Simulation summary

| Formula | Symmetry | Case | Method | Remark | Highest stable defect charge state [e] | q_min (lowest stable charge state) [e] |
|---|---|---|---|---|---|---|
| BiSbTe3 | P2/m | Zn-for-Bi substitution (ZnBi), ordered alloy | hybrid DFT (HSE06) | this method missed its lab check | 0.00 | -1 |